First-principles data

r2SCAN with independent particles and HSE06's gap gives NbSbO4 in Pna2_1 an ion-clamped dielectric constant within the independent-particle approximation (IPA) of 5.33, an Abbe number of 17.5, a spread in the absorption edge across light polarizations of 0.06 eV and an α(589 nm) of 0.00 per μm.

r2SCAN+rVV10, from the Fermi surface predicts that TaWTe in P4/nmm has an average plasma frequency of 3.80 eV.

r2SCAN gives LuBe2Si2 in I4/mmm a formation energy per atom of -0.3 eV atom⁻¹.

r2SCAN predicts that Pd2HgTl in Fm-3m has a magnetic moment per atom of 0.0 μB/atom.

r2SCAN+rVV10 predicts that NaTaO3 in R-3c has an electron density-of-states effective mass of 2.872 mₑ, a m*_e along the lightest axis of 0.50 mₑ, a m*_e along the heaviest axis of 0.55 mₑ, an energy separation to the next conduction band at the CBM of 0.00 eV, a DOS effective mass m_d* for holes of 15.416 mₑ and a lowest hole effective mass in any crystal direction of 3.689 mₑ.

r2SCAN gives LuInGa2O6 in P-1 an electron density-of-states effective mass of 0.29 mₑ, a m*_e along the lightest axis of 0.28 mₑ, a m*_e along the heaviest axis of 0.31 mₑ, an energy separation to the next conduction band at the CBM of 3.28 eV, a DOS effective mass m_d* for holes of 5.45 mₑ and a lowest hole effective mass in any crystal direction of 1.84 mₑ.

r2SCAN with independent particles and HSE06's gap, at long wavelengths predicts that delafossite CuScO2 in R-3m has a long-wavelength birefringence in the independent-particle approximation of 0.158 and a n(0) (IPA) of 2.19.

r2SCAN predicts that BaZn5 in Cmcm has a density of 6.54 g cm⁻³, an energy above the convex hull of competing phases of -40 meV atom⁻¹, an energy of cohesion of 1.83 eV atom⁻¹ and a D(E_F) of 0.37 per eV per atom.

r2SCAN gives KNb2S4 in Pmm2 a calculated band gap of 0.0 eV.

HSE06 gives CsYMo2O8 in P2/c a high-frequency dielectric constant of 3.20, a lowest Γ-point optical vibrational wavenumber of 28 cm^-1 and a highest zone-centre vibrational frequency including the LO shift of 998 cm^-1.

r2SCAN+rVV10 predicts that YZnSbTe in R3m has a formation energy per atom of -0.7 eV atom⁻¹.

r2SCAN predicts that D022 TaAl3 has an unscreened plasma frequency ω_p from the r²SCAN functional of 1.93 eV, a 300 K resistivity of 8-nm-wide square nanowires calculated with the r²SCAN functional of 75.7 uOhm cm, an electrical resistivity due to phonon scattering at 77 K, calculated with Ziman's formula and the r2SCAN functional of 1.92 uOhm cm, a r2SCAN phonon-limited TCR at 300 K of 0.42 % per K, a τ_Drude(300 K) of 55.9 fs and a ratio of the largest to the smallest principal resistivity calculated with r2SCAN of 1.05.

r2SCAN+rVV10 predicts that CaGeN in P4/nmm (wavelength: 550, thickness: 20) has a color coordinate b* of 20, a C* of 20, a flat-surface solar absorptance of 40 %, a VLT of a 20 nm film of 60 % and a width of the hyperbolic energy window of 2.04 eV.

r2SCAN gives K4PdH4Te in I4/mmm a formation energy per atom of -0.6 eV atom⁻¹.

r2SCAN gives MgAl2HfN4 in R-3m a density of 5.87 g cm⁻³, an energy above the convex hull of competing phases of 171 meV atom⁻¹ and an energy of cohesion of 5.79 eV atom⁻¹.

r2SCAN predicts that Pt5HgAs in P4/mmm has a cell volume per atom of 17 A^3/atom.